DFT results

the product complex of the gas-phase silylation Rh(CH2CHCH2)3 + Si2H6 → Rh(CH2CHCH2)2(SiH3) + SiH3CH2CHCH2, singlet | r2SCAN-D4//ωB97X-D3(BJ) (remark: not checked against measurements) | enthalpy at 298 K relative to the separated reactants -59.8 kJ/mol
amorphous SiO₂ with 4.1 OH/nm², Hf(NO3)4 adsorbed on a full inhibitor layer of acetic acid (bound by AcOH + OH* → C2H3O2* + H2O; 3.4 per nm²), surface cell area 1.45 nm², p = 10 Pa | transition-state theory on optB88-vdW//r2SCAN+rVV10 (remark: not checked against measurements; one patch of a glass that a learned potential made; the slab has a lower form; with estimated vibrations) | log10 of the equilibrium fractional coverage by the intact molecule, ignoring reactions (250 °C) -1.5
otherwise H-covered Ge(110), reaction SiH3CH3(g) → SiH3* + CH3* (dissociative adsorption) at two bonded surface atoms (bare Ge and bare Ge), 1.36 nm² cell | r2SCAN+rVV10 (remark: not checked against measurements) | adsorption energy before reaction (negative if bound) -0.42 eV | reaction energy (from the separated reactants to the product) -1.51 eV
NH₃-induced Si-Cl cleavage in Si(SiH₃)₃-Cl (halogen-etched Si cluster model, aqueous), with 3 extra explicit water molecules and 1 M etchant, via an associative route | ωB97M-V/SMD//B3LYP-D4 (remark: this method missed its lab check; rough, as its top isn't a saddle) | Gibbs energy barrier at 25 °C (largest rise from the reactants or any minimum reached first) 46.8 kJ/mol | log10 of the Eyring rate per bond in s⁻¹ (25 °C, 1 mol/L of etchant) 4.6 | log10 of the second-order Eyring rate constant per bond in L mol⁻¹ s⁻¹ (25 °C, dilute limit) 4.6
CH₄* on tetragonal MoSi₂(110) (Mo/Si termination) | detailed balance with unit sticking on optB88-vdW//rev-vdW-DF2 (remark: the same calculation in rev-vdW-DF2 missed its lab check on binding energies) | log10 of the desorption rate constant in s⁻¹ (200 °C) 11.3 | log10 of the desorption rate constant in s⁻¹ (300 °C) 11.6 | log10 of the desorption rate constant in s⁻¹ (400 °C) 11.8
Br-adsorbed NiSi(010) (7.1 atoms/nm² on the bare surface, Pnma setting with b shortest), reaction HBr(g) → Br(surface) + 1/2 H2(g), surface unit cell of 1.13 nm² | rev-vdW-DF2//r2SCAN+rVV10 (remark: not checked against measurements; a rebuilt layer, which a real surface needn't reach; the starting surface has a lower form) | mean reaction energy (from zero up to this coverage) -1.24 eV
IrAl in Pm-3m, Ni on Ir's site | RPBE + defect scattering theory (remark: not checked against measurements; may not be converged with the cell's size; spin-orbit coupling would change it; it's magnetic in only some functionals) | residual resistivity in the dilute limit 8.87 μΩ cm per at.%
perovskite polymorph of LaAlO₃, -1% biaxially strained (001) film, I4/mcm structure, pseudo-cubic axes a ≤ b, single-domain fixed-strain response at 0 K | r2SCAN+rVV10 with PBEsol's Born charges and ε∞ (remark: not checked against measurements) | mean static permittivity 25.0 | static permittivity normal to the film 27.2 | static permittivity along a 23.9 | static permittivity along b 23.9 | static permittivity along c 27.2
thermal ALD of Ru on Ru(10-15) from Ru(acac)3, then SiH4, doses: 10 Pa for 2 s then 100 Pa for 10 s, with 5 s purges, acac: acetylacetonate | a mean-field microkinetic model on optB88-vdW//rev-vdW-DF2 (worse than guessing on published processes) (remark: this model missed its lab check; every site acts as a step edge in the model; the precursor already loosens a ligand as it lands; the model has no sink for the precursor's carbon, so any that stays limits growth; saturation is unsure, as dense layers rebuild the surface; no growth of Ru, with solid SiC favoured; that may be false, as this functional puts deposition too far uphill) | net Ru growth per cycle (100 °C) 0.00 atoms/nm²
surface reaction Ti(CH₃C(CH₂)CH₃)F₃(ads) → TiF₃(ads) + CH₃C(CH₂)CH₃(ads) on Al-terminated γ-TiAl(110) | r2SCAN+rVV10//rev-vdW-DF2 (remark: the same calculation in rev-vdW-DF2 missed its lab check; the slab's lower magnetic state isn't used) | activation barrier from the adsorbed reactant 1.00 eV
the gas-phase dissociative electron attachment e⁻ + HfCl3(OAc) → HfCl3 + OAc⁻ | ωB97M-V//ωB97X-D3(BJ) (remark: not checked against measurements) | thermochemical threshold energy at 0 K 2.54 eV
interstitial H at the Σ3 (112)[1-10] symmetric tilt grain boundary in L12 Al3Sc, energetically preferred interstitial position, 1.64 nm² of boundary area per solute atom | r2SCAN meta-GGA (remark: not checked against measurements) | segregation energy from an interstitial site in bulk Al3Sc (negative if bound) -0.74 eV
fluorinated wurtzite ZnO(10-10), with 11.9 F per nm², O atom (in ClMoO2; bonded to Mo, and to Zn of the surface) of reacted MoO2Cl2 (split into ClMoO2 (on F, O and Zn) and Cl (on Zn)), surface coverage 0.75 nm⁻² | r2SCAN on r2SCAN+rVV10 geometries (remark: the surface is metastable, as it has a lower form; other products may be lower; less sure, as electrons probably drifted into a level that the hole pulls down) | Bader charge of O (with the core hole, counting its charge) -0.62 e | adsorbate's gain of Bader electrons with the core hole (which overstates the charge transfer) 0.38
a-In–Ga–Zn–O with cation ratio In:Ga:Zn = 2:1:1, O atom (bonded to 1 In, 1 Ga and 2 Zn; 3.00 Å from the defect) at an O vacancy (charge 0; the missing O was bonded to 1 In, 1 Ga and 1 Zn; nearest metals Zn at 1.5 Å, Ga at 1.7 Å, In at 2.1 Å, Ga at 2.9 Å and Zn at 3.5 Å) | HSE06 on r2SCAN geometries (remark: such values missed their lab check; a learned potential made the glass) | quadrupole coupling C_Q of ¹⁷O 2.63 MHz
rock salt AlN with Ca on 8.33% of the cation sites and Zr on 8.33% of the cation sites, stress-free, one quasi-random Al40Ca4Zr4N48 cell | r2SCAN meta-GGA (remark: the same calculation in r2SCAN+rVV10 missed its lab check) | energy relative to the wurtzite phase 325.3 meV per formula unit
monoclinic ZrO2 in P21/c, Al on Zr's site next to interstitial H, charge 0, atom: O with 3 Zr at 2.06 to 2.13 Å, 2.9 Å from the defect | r2SCAN ΔSCF (remark: such values missed their lab check) | core-level O 1s binding-energy shift (relative to the same site in the perfect crystal) -0.57 eV | core-level O 1s binding-energy shift (relative to the mean over O's sites in the perfect crystal) -0.35 eV | initial-state part of the O 1s shift (relative to the same site in the perfect crystal) -0.59 eV | final-state (screening) part of the O 1s shift (relative to the same site in the perfect crystal) 0.02 eV